Crystal & Space group & Case & Theory & Result \\
\hline
B2 CoAl & Pm-3m & +2.4% shear strain between [110] and [001] & MEAM (force field) & softest optical mode frequency at q = 0 (negative if unstable) 280.5 cm^-1 \\
Ru$_5$Ni & P-6m2 & at 5 GPa & PET-OMat-S (machine-learned potential) & softest optical mode frequency at q = 0 (negative if unstable) 84.14 cm^-1 \\
Ca$_2$AgY & P4mm & - & PET-OMAD-S (machine-learned potential) & softest optical mode frequency at q = 0 (negative if unstable) 89.15 cm^-1 \\
MgY2SnN4 & I-42m & - & DFT-PBEsol & softest optical mode frequency at q = 0 (negative if unstable) 159.2 cm^-1; average electronic part of the relative permittivity 6.436; polarization-averaged long-wavelength refractive index 2.537; birefringence (n$_e$ − n$_o$) 0.018 \\